Simulation summary

monoclinic WSrO4 in C2/c, monoclinic, Rh_W, on 1 of 4 sublattice sites / MS-B86bl / total spin moment per cell: 1 Bohr magnetons / maximum local spin moment: 0.394 Bohr magnetons
monoclinic Ga2Zn2N2SO in Pm, monoclinic / HSE06 / heat of formation: -0.72 eV atom⁻¹